PdO2 [Pnnm, orthorhombic], gap: G0W0, wavelength: 248, thickness: 500 by G₀W₀@r²SCAN -> calculated target G0W0 bandgap for the scissors-shifted spectrum 0.88 eV